First-principles data

Calculations on intermetallic Pd6CuAg2 in Fmmm, No. 69 with r2SCAN yield a mean Bader atomic volume of palladium of 15.6 Å^3, a mean Bader atomic volume of copper of 11.8 Å^3 and a mean Bader atomic volume of silver of 15.2 Å^3. Calculations on SnP3O9 in P312, No. 149 with r2SCAN yield a d_NN(P–O) of 1.47 Å and a d_NN(Sn–O) of 2.03 Å. With r2SCAN, we obtain for intermetallic Sc3RuRh2 in P4/mmm, No. 123 an unscreened free-carrier plasma energy ħω_p of 5.14 eV, a first (lowest) plasmon energy of 10.90 eV, a plasmonic FOM (−Re ε/Im ε) at 633 nm of 0.40, a solar energy absorption of an opaque layer of 41 %, a daylight transmission at 10 nm thickness of 43 % and a hyperbolic window width of 0.00 eV. With r2SCAN, we obtain for intermetallic Y2Rh5Zn2Sn in P4/mbm, No. 127 an intensity reflection coefficient at 450 nm of 47 %, an intensity reflection coefficient at 550 nm of 53 %, an intensity reflection coefficient at 633 nm of 58 % and an intensity reflection coefficient at 650 nm of 58 %.